Simulation summary

HfZrO4 (space group #7), nearest-neighbor Ta_Hf–La_Hf pair, polar orthorhombic phase, Hf and Zr in alternate (001) planes, charge -1, spin 1/2, about C1 symmetry, nucleus: Hf with 7 O at 2.04 to 2.27 Å, 5.11 Å from the atom with the most spin; r2SCAN on HSE06 geometries (remark: hardly checked against measurements for such a metal; the isotropic part lacks core polarization); A_iso(¹⁷⁷Hf): 1.36 MHz; dipolar ¹⁷⁷Hf hyperfine coupling constant T (A∥ = a_iso + 2T): 0.04 MHz
m-HfO2, nearest-neighbor La_Hf–In_Hf pair, charge -1, spin 1/2, about C1 symmetry, nucleus: Hf with 7 O at 2.01 to 2.34 Å, 2.17 Å from the atom with the most spin; PBEsol on HSE06 geometries (remark: this charge is never the stable one; the isotropic part lacks core polarization); A_iso(¹⁷⁷Hf): -17.2 MHz; dipolar ¹⁷⁷Hf hyperfine coupling constant T (A∥ = a_iso + 2T): -0.71 MHz
2H-AlN, nearest-neighbor O_N–Hf_Al pair, charge +1, spin 1/2, about C1 symmetry, nucleus: Hf with 3 N at 1.99 to 2.10 Å and 1 O at 2.13 Å, part of the defect and with the most spin; PBEsol on HSE06 geometries (remark: hardly checked against measurements for such a metal; the orbital term is left out, and may be large; the isotropic part lacks core polarization); A_iso(¹⁷⁷Hf): 181 MHz; dipolar ¹⁷⁷Hf hyperfine coupling constant T (A∥ = a_iso + 2T): 23.9 MHz
hafnon (HfSiO4), nearest-neighbor Si_Hf–Al_Si pair, charge -2, spin 1/2, about C1 symmetry, nucleus: Hf with 8 O at 2.07 to 2.25 Å, 3.15 Å from the atom with the most spin; hybrid DFT (HSE06) (remark: the isotropic part lacks core polarization); A_iso(¹⁷⁷Hf): 4.85 MHz; dipolar ¹⁷⁷Hf hyperfine coupling constant T (A∥ = a_iso + 2T): 0.30 MHz
beta-Ga2O3 (space group C2/m), Hf on Ga's site next to interstitial O, charge 0, spin 1/2, on the Ga site with 6 O at a mean 2.00 Å, about C1 symmetry, nucleus: Hf with 7 O at 2.04 to 2.22 Å, part of the defect, 2.08 Å from the atom with the most spin; hybrid DFT (HSE06) (remark: this charge is never the stable one; the isotropic part lacks core polarization); A_iso(¹⁷⁷Hf): -28.2 MHz; dipolar ¹⁷⁷Hf hyperfine coupling constant T (A∥ = a_iso + 2T): -0.74 MHz
3C-GaP, Hf_Ga center, charge 0, spin 1/2, about D2 symmetry, nucleus: Hf with 4 P at 2.49 Å, part of the defect and with the most spin; PBEsol on HSE06 geometries (remark: hardly checked against measurements for such a metal; the orbital term is left out, and may be large; the isotropic part lacks core polarization); A_iso(¹⁷⁷Hf): 6.47 MHz; dipolar ¹⁷⁷Hf hyperfine coupling constant T (A∥ = a_iso + 2T): 7.88 MHz
monoclinic ZrO2 (space group #14), nearest-neighbor Hf_Zr–Ge_Zr pair, charge +1, spin 1/2, about C1 symmetry, nucleus: Hf with 7 O at 2.02 to 2.26 Å, part of the defect, 2.13 Å from the atom with the most spin; hybrid DFT (HSE06) (remark: the isotropic part lacks core polarization); A_iso(¹⁷⁷Hf): -21.0 MHz; dipolar ¹⁷⁷Hf hyperfine coupling constant T (A∥ = a_iso + 2T): -0.70 MHz